Relaxed structures from a DFT study of these cases:
- solid Os(C9H12)(C6H10)(CO) (C9H12 has SMILES C1=CC2CC=CC(C1)C2, C6H10 has SMILES C=C(C)C(=C)C); molecular crystal, hypothetical packing copied from the Ru analogue
- gaseous Os(C9H12)(C6H10)(CO) (C9H12 has SMILES C1=CC2CC=CC(C1)C2, C6H10 has SMILES C=C(C)C(=C)C); hypothetical packing copied from the Ru analogue

They can include metastable forms, forms that only their symmetry keeps from distorting, and reference structures, such as a clean host or a free molecule. Many lattices were held, and may come from another functional.

The crystal (Os(C9H12)(C6H10)(CO)), relaxed in rev-vdW-DF2 with the lattice free:
{"group": "P-1", "cell": {"a": 7.352, "b": 8.47, "c": 11.798, "alpha": 98.92, "beta": 101.0, "gamma": 108.03}, "sites": [["C", "2i", 0.0177, 0.025, 0.7459], ["C", "2i", 0.0446, 0.1804, 0.8402], ["C", "2i", 0.078, 0.5447, 0.787], ["C", "2i", 0.0786, 0.4348, 0.6799], ["C", "2i", 0.093, 0.8295, 0.0888], ["C", "2i", 0.1037, 0.6402, 0.4092], ["C", "2i", 0.1247, 0.7637, 0.5215], ["C", "2i", 0.2037, 0.0817, 0.2922], ["C", "2i", 0.2583, 0.1443, 0.1839], ["C", "2i", 0.2633, 0.4022, 0.6657], ["C", "2i", 0.2658, 0.5851, 0.1271], ["C", "2i", 0.2673, 0.9923, 0.0985], ["C", "2i", 0.2706, 0.5971, 0.3839], ["C", "2i", 0.3198, 0.9682, 0.3316], ["C", "2i", 0.4445, 0.9158, 0.2664], ["C", "2i", 0.4622, 0.968, 0.1505], ["H", "2i", 0.0157, 0.6457, 0.7783], ["H", "2i", 0.0429, 0.7373, 0.0034], ["H", "2i", 0.0519, 0.694, 0.5816], ["H", "2i", 0.0572, 0.8603, 0.5058], ["H", "2i", 0.0715, 0.0641, 0.67], ["H", "2i", 0.1051, 0.9491, 0.7807], ["H", "2i", 0.1467, 0.1935, 0.1416], ["H", "2i", 0.1953, 0.2724, 0.8781], ["H", "2i", 0.2115, 0.5843, 0.8601], ["H", "2i", 0.2344, 0.1906, 0.3671], ["H", "2i", 0.2349, 0.2772, 0.6082], ["H", "2i", 0.2526, 0.4626, 0.3541], ["H", "2i", 0.2633, 0.0183, 0.0094], ["H", "2i", 0.2813, 0.8298, 0.5686], ["H", "2i", 0.3459, 0.4999, 0.624], ["H", "2i", 0.3555, 0.9749, 0.4272], ["H", "2i", 0.3609, 0.4139, 0.7521], ["H", "2i", 0.4027, 0.2494, 0.2085], ["H", "2i", 0.412, 0.9111, 0.8345], ["H", "2i", 0.414, 0.6715, 0.447], ["H", "2i", 0.4303, 0.1115, 0.685], ["H", "2i", 0.49, 0.8704, 0.0895], ["O", "2i", 0.3325, 0.5128, 0.0629], ["Os", "2i", 0.1631, 0.698, 0.2362]]}

A free molecule (16 C, 22 H, 1 O and 1 Os atoms), relaxed in rev-vdW-DF2:
40
pbc="F F F"
H -2.218 0.121 -2.216
H -1.741 -0.729 -3.703
H -0.893 0.751 -3.23
H -2.811 -1.41 -0.889
H -2.219 -2.642 0.257
H -2.521 -3.072 -1.435
H -0.806 2.281 2.963
H 0.201 3.381 1.994
H 3.064 1.315 1.321
H 2.327 2.929 1.308
H -2.31 0.274 0.385
H -2.318 0.78 2.084
H -1.602 2.659 0.501
H 1.502 1.502 3.26
H 1.351 0.034 -2.958
H 1.701 -1.707 -2.534
H 1.158 -3.137 -1.108
H 0.093 -3.32 0.363
H 2.113 1.777 -1.037
H -0.974 -1.441 1.826
H -0.313 1.741 -1.314
H 1.236 -0.784 2.586
O 3.622 -1.428 0.543
C 2.545 -1.062 0.27
C -1.356 -0.164 -2.836
C -2.141 -2.272 -0.775
C -0.139 2.335 2.086
C 2.108 1.849 1.196
C -1.658 0.601 1.211
C -0.898 1.878 0.835
C 1.075 1.413 2.247
C 1.08 -0.827 -2.336
C 0.376 -2.689 -0.487
C 1.497 1.555 -0.159
C -0.608 -0.453 1.521
C 0.077 1.55 -0.309
C 0.676 -0.051 1.999
C -0.342 -1.003 -2.107
C -0.711 -1.981 -1.136
Os 0.779 -0.557 -0.191
